When a RhAl(110)/Pca2_1-ZrO$_{2}$(001)/RhAl(110) heterostructure under short-circuit boundary conditions (8 cation monolayers, single-domain state, abrupt contacts to CsCl-type RhAl strained onto the film, P defined relative to centrosymmetric cubic fluorite) is calculated with LDA on r2SCAN+rVV10 geometries (remark: the same calculation in r2SCAN+rVV10 missed its lab check; includes any change in the interface's bonding), the change in the electron barrier on polarization switching (pointing away from the electrode minus toward it) is -0.49 eV. We ran DFT-r2SCAN on an N vacancy with added 2 H near the interface of Si3N4 on the polar faces of Al0.25Ga0.75N (1.2 Å into the amorphous Si3N4 from interface 1, the metal face, (0001), of Al0.25Ga0.75N against Si3N4) (remark: one site in one model; a metastable level in HSE06; the same calculation in HSE06 missed its lab check) and found that its transition level above valence band of Al0.25Ga0.75N (0/-1) is 2.43 eV.